Simulation summary

[GFN1-xTB (tight binding)] B3N2P (Cm), under uniaxial strain of +2.4% in the [010] direction: volume = 8.0 Å³ per atom
[DFT (PBE)] Ag2LiScCl6 (Fm-3m): volume = 23.9 Å³ per atom
[MACE-MPA-0 (machine-learned potential)] GeSi7 (Pm): volume = 20.9 Å³ per atom
[DFT (PBEsol)] Cs2LiGaH4F2 (C2/m), under uniaxial strain of +2% in the [001] direction: volume = 16.1 Å³ per atom
[DFT (PBE)] MgZn5O6 (P3m1): volume = 12.4 Å³ per atom
[PET-OMat-S (machine-learned potential)] K2MgSnF6 (Fm-3m), at 5 GPa: volume = 15.5 Å³ per atom
[rev-vdW-DF2] Sn2WMoSe8 (Imm2), under uniaxial strain of -1.2% in the [001] direction: volume = 22.9 Å³ per atom
[MACE-MPA-0+D3(BJ) (machine-learned potential)] Mg2SnSe3 (Immm): volume = 22.5 Å³ per atom